hybrid DFT (HSE06) gives Nb8V2Mo(110) [C2/m, No. 12] (slab thickness = 8.7 Å) a work function of 3.88 eV.

DFT (r2SCAN) predicts that Ti2Nb3N5(001) [C2/m, No. 12] (slab thickness = 4.8 Å) has a mean distance to the closest neighbouring atom of 2.025 Å, a slab thickness between the outermost nuclei of 3.958 Å and a shortest interatomic distance of 1.977 Å.

DFT (r2SCAN) gives Mg5LaAg4 [P4/mmm, No. 123] a length of lattice vector a of 3.310 Å, a cell parameter along the c axis of 18.59 Å, a volumetric mass density of 5.642 g/cm3, a mean distance to the closest neighbouring atom of 2.905 Å and a shortest interatomic distance of 2.854 Å.

r²SCAN+rVV10 predicts that manganese replacing chromium (Mn_Cr) in CrAl3 [I4/mmm, No. 139] (1 of 8 replaced) has an energy of substitution of -0.40 eV.